TASK predicts that near-interface H interstitial in the nitrided SiO$_{2}$/4H-SiC(11$\bar{2}$0) stack (0.2 Å into the 4H-SiC from interface 1, bonded to 1 N at charge +1, bonded to 1 Si at charge -1) (remark: one site in one model; one charge is only metastable; the same calculation in HSE06 missed its lab check) has a (+1/0) charge transition level above the VBM of 4H-SiC of 3.89 eV.
HSE06 ΔSCF on r²SCAN+rVV10 geometries gives a surface Ge atom (bonded to 3 Ge, and to Ta of the adsorbate; 0.2 Å below the adsorbate-free surface's top heavy atom) beside reacted Ta(NMe2)5 (split into C8H24N4Ta (on Ge) and C2H6N (on Ge)) on bare Ge(100), with buckled dimers (p(2×2)) (coverage 0.78 per nm²) (remark: its lab check passed, but had no case like this; a 3p hole stands in for the 3d one; other products may be lower) a BE(Ge 3d5/2) relative to E$_{vac}$ of the surface prior to adsorption (single-line experimental calibration) of 33.66 eV and a Ge 3d5/2 binding energy shift relative to the substrate peak of -0.16 eV.
transition-state theory on rev-vdW-DF2 with r²SCAN+rVV10's prefactor predicts that a Mg monomer on bare AlN(10$\bar{1}$0) (remark: the same calculation in r2SCAN+rVV10 missed its lab check on barriers) has a rate constant k$_{hop}$(25 °C) per path, second easiest direction of 1.5 s⁻¹, a rate constant k$_{hop}$(100 °C) per path, second easiest direction of 730 s⁻¹, a rate constant k$_{hop}$(250 °C) per path, second easiest direction of 830000 s⁻¹ and a rate constant k$_{hop}$(400 °C) per path, second easiest direction of 4.1e+07 s⁻¹.
r2SCAN predicts that CdSe (P6$_{3}$mc) (wurtzite-type, sheared along [1$\bar{1}$00] on (0001) with the remaining stresses relaxed to zero) has an effective elastic constant of the slowest sound wave at shear strain γ = 24.5% of 2.2 GPa.
rev-vdW-DF2 gives the elementary step SiH$_{3}$Cl* → SiH$_{3}$* + Cl* on the Si termination of tetragonal MoSi$_{2}$(112) at 16.9 nm⁻² F precoverage (periodic surface cell of 1.24 square nanometres) (remark: this method missed its lab check on clean surfaces' barriers; the layer has a lower arrangement that the search missed; the surface itself rearranges; may include a further rebuilding of the surface) an apparent activation energy relative to the gas-phase reactant of 2.58 eV and a transition-state destabilization relative to the clean surface, both energies referenced to the gas (positive = less stable) of 2.57 eV.
r²SCAN+rVV10 predicts that a shorted capacitor of tetragonal (P4mm) KNbO3 (001) between VN(001) electrodes (16 cation planes thick, ending in NbO2 below and KO above, rock-salt VN strained to fit the film, started as one domain, polarized away from the top interface, planes counted from the interface that the polarization points away from) (remark: not checked against measurements) has an out-of-plane polar displacement of cations relative to anions in cation layer 7 of 0.11 Å, an out-of-plane polar displacement of cations relative to anions in cation layer 8 of 0.16 Å, an out-of-plane polar displacement of cations relative to anions in cation layer 9 of 0.10 Å, an out-of-plane polar displacement of cations relative to anions in cation layer 10 of 0.15 Å, an out-of-plane polar displacement of cations relative to anions in cation layer 11 of 0.09 Å and an out-of-plane polar displacement of cations relative to anions in cation layer 12 of 0.13 Å.
r2SCAN predicts that a Zn atom (bonded to 3 O; to 4 O without the defect; 3.75 Å from the defect) at an O vacancy holding two H (charge 0; as two H on metals; the missing O was bonded to 1 Ga and 3 Zn; nearest metals Zn at 2.0 Å, Ga at 2.2 Å, Zn at 2.3 Å, Zn at 2.3 Å and Ga at 3.3 Å) in amorphous Ga-Zn oxide (Ga:Zn = 1:2) (remark: such values missed their lab check; a learned potential made the glass) has a nuclear quadrupole coupling constant C_Q of ⁶⁷Zn of 55.0 MHz and a η$_{Q}$ of 0.54.
G0W0@ωB97X-D3(BJ)//ωB97X-D3(BJ) gives gaseous Ga(C5Me5)Me (name: methyl(pentamethylcyclopentadienyl)gallium) (remark: not checked against measurements) an ionization energy of occupied level 25, counted from the highest, degenerate levels grouped of 24.5 eV, an ionization energy of occupied level 26, counted from the highest, degenerate levels grouped of 24.6 eV, an ionization energy of occupied level 27, counted from the highest, degenerate levels grouped of 24.6 eV, an ionization energy of occupied level 28, counted from the highest, degenerate levels grouped of 24.8 eV and an ionization energy of occupied level 29, counted from the highest, degenerate levels grouped of 26.8 eV.